Simulation summary

vdW-DF3-opt2 run on orthorhombic ordered ZrGe1.5Si0.5N4 in No. 44 finished: calculated E_LUMO − E_HOMO = 0.066 eV
DD-RSH-CAM run on monoclinic zirconium sulfide (ZrS3) in No. 11, substitutional copper on the sulfur site (Cu(S)) (site 1 of 3), on 1 of 24 sublattice sites finished: calculated E_LUMO − E_HOMO = 0.000 eV, largest local magnetic moment (spin contribution) = 0.089 μ_B
LDA run on hexagonal Ca3As2P in No. 189, substitutional lanthanum on the calcium site (La(Ca)) (site 2 of 2), on 1 of 18 sublattice sites finished: calculated E_LUMO − E_HOMO = 0.000 eV
LDA run on trigonal ordered Hf0.6Zr0.4S1.2Se0.8 in No. 156, neutral oxygen interstitial (O(i)), calculated in a cell of 45 atoms finished: calculated E_LUMO − E_HOMO = 0.119 eV
HSE06 run on monoclinic niobium arsenide (NbAs2) in No. 12, substitutional manganese on the niobium site (Mn(Nb)), on 1 of 16 sublattice sites (remark: doubtful: the moment doesn't fit the electron count, so bands are partly filled on this k-mesh) finished: calculated E_LUMO − E_HOMO = 0.000 eV, net magnetic moment of the simulation cell (spin only) = 2.5 μ_B, largest local magnetic moment (spin contribution) = 3.867 μ_B
PBEsol run on zirconium titanium tin sulfide (ZrTi2Sn2S10), substitutional arsenic on the sulfur site (As(S)) (next to 3 Ti) in a sheet, on 1 of 30 sublattice sites finished: calculated E_LUMO − E_HOMO = 0.000 eV
r2SCAN run on triclinic indium gallium antimonide (In6GaSb7) in No. 1, neutral lithium interstitial (Li(i)), calculated in a cell of 28 atoms finished: calculated E_LUMO − E_HOMO = 0.000 eV
DD-PBE0 run on α-V2O5 in No. 59, substitutional arsenic on the oxygen site (As(O)) (2-fold site), on 1 of 20 sublattice sites finished: calculated E_LUMO − E_HOMO = 0.927 eV, net magnetic moment of the simulation cell (spin only) = 5 μ_B, largest local magnetic moment (spin contribution) = 1.018 μ_B
BLYP run on rhombohedral Sn3Si4Ge7 in No. 146, neutral vacancy on the germanium sublattice (V(Ge)) (site 2 of 3), calculated in a cell of 28 atoms (remark: doubtful: a label or description may not fit the structure that was computed) finished: calculated E_LUMO − E_HOMO = 0.000 eV
r2SCAN run on GeSi5 in Cc, P substituting for Si (site 3 of 5), 1 in 60 finished: calculated E_LUMO − E_HOMO = 0.000 eV
HSE06 run on pyrite-type PdN2 in Pa-3, Ir substituting for Pd, 1 in 16 finished: calculated E_LUMO − E_HOMO = 0.000 eV
PBEsol run on CaCuBi in Pnma, neutral Cu vacancy, 24-atom cell finished: calculated E_LUMO − E_HOMO = 0.000 eV
SG4 run on orthorhombic hafnium platinum silicide (HfPtSi) in No. 62, substitutional iridium on the platinum site (Ir(Pt)), on 1 of 8 sublattice sites finished: calculated E_LUMO − E_HOMO = 0.000 eV
PBEsol run on trigonal Cd4Hg2SeTe5 in No. 156 finished: calculated E_LUMO − E_HOMO = 0.000 eV
PBEsol run on tetragonal ordered GaP0.2As0.4Sb0.4 in No. 119, neutral antisite phosphorus on the arsenic sublattice (P(As)), calculated in a cell of 30 atoms finished: calculated E_LUMO − E_HOMO = 0.070 eV
rSCAN run on cubic rhodium bismuth sulfide (RhBiS) in No. 198, substitutional nickel on the rhodium site (Ni(Rh)), dopant: Ni, 25% finished: calculated E_LUMO − E_HOMO = 0.000 eV